1. monoclinic HfO2 in P2_1/c, No. 14, point defect N_O, O site in a shell of 3 Hf, mean radius 2.08 Å, charge states +4 and +3 with net moments of 1 μB and 0 μB respectively, the +4 state being metastable: HISS (remark: it has rearranged away from the named sites; one charge is never the lowest (negative U); the host also self-traps holes; such values missed their lab check) vertical emission energy if radiative (hole capture at charge +3) 0.18 eV, vertical photoionization energy (hole release from charge +4) 3.18 eV